Compound	System	Functional	Substitution energy [eV]
A15 Cr	Be_{Cr} center (12-fold site), 1 out of 32	OFR2	-0.04